{"formula": "α′-Ag3In", "xc": "GGA-PBE", "avg. Fermi velocity vF [10⁵ m/s]": 12.23}